Simulation summary

cubic RuPd₃ (Pm3̄m, No. 221) / LDA / volume: 13.9 Å^3/atom
trigonal KTlHfF₆ (P312, No. 149) / PBEsol / volume: 20.2 Å^3/atom